Simulation summary

GGA-PBEsol run on Y2ScIn3Se6 (C2/m) (remark: doubtful: it relaxed to a cell whose proportions differ from the given one's by over 8%) finished: bulk modulus = 44 GPa
vdW-DF2 run on stannite Ag2CdGeSe4 (I-42m) finished: volume = 30.0 Å³ per atom